| Compound | Symmetry | System | measured | Functional | Remark | Result |
|---|---|---|---|---|---|---|
| trigonal AlGa2N3 | P3m1 | Hg substitutional on Ga (Hg(Ga)) (site 2 of 2), substituted fraction x = 1/8 | - | PBE | - | net magnetic moment of the simulation cell (spin only) 0.999 μB; largest local magnetic moment (spin contribution) 0.206 μB |
| monoclinic Ga2Se3 (0 1 0) | - | 11.7 Å thick layer | - | PBE | - | EA 3.9 eV |
| Ba3Mg2ZnB3O9F3 | R3 | - | - | SevenNet-l3i5 (machine-learned potential) | - | VRH shear modulus G 30.22 GPa; isotropic Young's modulus in the Voigt–Reuss–Hill (VRH) scheme 80.47 GPa; frequency of the highest optical mode at Γ in the computed cell 1254 cm-1; BaZnBO3F–BaMgBO3F mixing energy (P-6 endmembers as reference) -1.873 meV atom⁻¹; ν (Hill average) 0.331; polycrystalline longitudinal elastic wave velocity vl 5.301 km s⁻¹ |
| TiO2(B) | C2/m | (1 0 0) surface, 11.7 Å thick layer | TiO2 (rutile, P42/mnm): electron affinity 4 eV (single crystal, derived from Au barrier height, assuming effective mass 9 m0, Au Schottky barrier) | LDA | - | EA 5.1 eV |
| Ga3PAsSb | Imm2 | - | - | LDA | - | mean atomic volume 23 Å^3/atom |
| tetragonal Ag3Pd (1 0 0) | I4/mmm | 4.1 Å thick layer | - | LDA | - | calculated band gap 0.0 eV |
| orthorhombic Ni2PtFe | Pmmm | - | - | PET-OMat-S (machine-learned potential) | without LO-TO splitting | maximum zone-center phonon frequency (no LO-TO splitting) 244 cm-1 |
| rhombohedral Ta3C2P | R32 | - | - | PBEsol | - | DOS near EF (about ±0.4 eV) 0.731 states/eV per atom; VRH shear modulus G 117.2 GPa; isotropic Young's modulus in the Voigt–Reuss–Hill (VRH) scheme 305.4 GPa; frequency of the highest optical mode at Γ in the computed cell 470.9 cm-1; TaP–TaC mixing energy (P-6m2 endmembers as reference) 229.6 meV atom⁻¹ |
| trigonal SnSi2Ge3 | P3m1 | P substitutional on Ge (P(Ge)) (next to 1 Ge and 3 Sn), substituted fraction x = 1/12 | - | PET-MAD-S 1.6 (machine-learned potential) | - | substitution energy E_sub -0.2 eV |
| monoclinic ordered PbS0.8Se0.2 | C2/m | - | - | PBEsol | - | a-axis length 7.271 Å; lattice parameter b 4.198 Å; c lattice constant 17.31 Å |
| tetragonal HfO2 (1 0 0) | P4_2/nmc | 7.2 Å thick layer | HfO2 (phase not stated): electron affinity 2.7 eV | PBE | - | EA 2.1 eV |
| InGaPAs | Cm | (010) surface, 10.2 Å film | - | PET-MAD-S 1.6 (machine-learned potential) | - | surface formation energy 0.7 J/m^2 |
| PdPtTe2 | P-3m1 | (11-20) surface, 4.2 Å film | - | PBEsol | - | average nearest-neighbor distance ⟨dNN⟩ 2.625 Å; film thickness (nucleus to nucleus) 2.626 Å; smallest interatomic separation 2.609 Å |
| HfZr2NbTi4Si8 | Pmm2 | - | - | PBE | - | ρ_calc 5.635 g/cm3; average nearest-neighbor distance ⟨dNN⟩ 2.643 Å; a-axis length 3.734 Å; lattice parameter b 7.631 Å; c lattice constant 8.996 Å; average bond length from Zr to its 12 closest atoms 2.883 Å |
| monoclinic SnSi2 | Cm | - | - | r2SCAN | - | a-axis length 13.66 Å; lattice parameter b 4.084 Å; c lattice constant 11.65 Å; cell angle beta (conventional cell) 115.5 degrees |
| zinc-blende GaN (1 1 0) | F-43m | 4.8 Å thick layer | - | PBEsol | doubtful: it includes the strain energy of another functional's geometry | surface formation energy 2.0 J/m^2 |